Simulation summary

When the (001) surface of ErTl₇ in P4/mmm is calculated with r2SCAN, the non-dissociative NH₃ adsorption energy with the r2SCAN functional is -0.16 eV.

When the (101̄0) surface of Ta₄AlC₃ MAX phase is calculated with r2SCAN, the non-dissociative NH₃ adsorption energy with the r2SCAN functional is -1.11 eV.

We ran r2SCAN on the (010) surface of LaAu in Cmcm and found that its non-dissociative NH₃ adsorption energy with the r2SCAN functional is -0.80 eV.

When the (211) surface of YNi4P2 in P42/mnm is calculated with r2SCAN, the non-dissociative NH₃ adsorption energy with the r2SCAN functional is -1.20 eV.

We ran r2SCAN on the (131) surface of TbCoSi₂ in Cmcm and found that its non-dissociative NH₃ adsorption energy with the r2SCAN functional is -1.05 eV.

When the (001) surface of Fe2CoAl4 in C2/m is calculated with r2SCAN, the non-dissociative NH₃ adsorption energy with the r2SCAN functional is -1.12 eV.

When the (001) surface of InZr₂S₄ in P2/m is calculated with r2SCAN, the non-dissociative NH₃ adsorption energy with the r2SCAN functional is -0.39 eV.

When the (100) surface of Ba9In4 in I4/m is calculated with r2SCAN, the non-dissociative NH₃ adsorption energy with the r2SCAN functional is -0.61 eV.

When the (111) surface of ZrZn₂Sn in P4/mmm is calculated with r2SCAN, the non-dissociative NH₃ adsorption energy with the r2SCAN functional is -1.00 eV.

When the (101̄1) surface of Fe₃ZnC in R3̄m is calculated with r2SCAN, the non-dissociative NH₃ adsorption energy with the r2SCAN functional is -0.93 eV.

When the (001) surface of Ho₄Ni₃Zn in Pmm2 is calculated with r2SCAN, the non-dissociative NH₃ adsorption energy with the r2SCAN functional is -0.82 eV.

When the (211) surface of cubic perovskite strontium chromite in Pm3̄m is calculated with r2SCAN, the non-dissociative NH₃ adsorption energy with the r2SCAN functional is -0.80 eV.

When the (001) surface of Pb₂V₂O₇ (lead(II) pyrovanadate) in P2₁/c is calculated with r2SCAN, the non-dissociative NH₃ adsorption energy with the r2SCAN functional is -0.49 eV.

We ran r2SCAN on the (110) surface of TiTa₂Nb₂ in I4/mmm and found that its non-dissociative NH₃ adsorption energy with the r2SCAN functional is -1.11 eV.

When the (101̄10) surface of Sc₅Se₄S in R3̄m is calculated with r2SCAN, the non-dissociative NH₃ adsorption energy with the r2SCAN functional is -0.98 eV.

We ran r2SCAN on the (001) surface of La₉As₅O₅ in P4/n and found that its non-dissociative NH₃ adsorption energy with the r2SCAN functional is -0.71 eV.

We ran r2SCAN on the (10-17) surface of Sc4SeS2 in R-3m and found that its non-dissociative NH₃ adsorption energy with the r2SCAN functional is -1.00 eV.

When the (010) surface of SmNiZn2 in Cmcm is calculated with r2SCAN, the non-dissociative NH₃ adsorption energy with the r2SCAN functional is -0.92 eV.

We ran r2SCAN on the (110) surface of Er₂CuAl in Fm3̄m and found that its non-dissociative NH₃ adsorption energy with the r2SCAN functional is -1.02 eV.

When the (0001) surface of ZrAuZn₄ in P6/mmm is calculated with r2SCAN, the non-dissociative NH₃ adsorption energy with the r2SCAN functional is -0.68 eV.

We ran r2SCAN on the (010) surface of LaSn₂ in Cmmm and found that its non-dissociative NH₃ adsorption energy with the r2SCAN functional is -0.74 eV.

We ran r2SCAN on the (110) surface of HfTi2P in P42/n and found that its non-dissociative NH₃ adsorption energy with the r2SCAN functional is -1.09 eV.

When the (001) surface of Sr₄Ga₃Ge in Pmm2 is calculated with r2SCAN, the non-dissociative NH₃ adsorption energy with the r2SCAN functional is -0.66 eV.

We ran r2SCAN on the (101) surface of BaSrSb3 in Pnna and found that its non-dissociative NH₃ adsorption energy with the r2SCAN functional is -0.82 eV.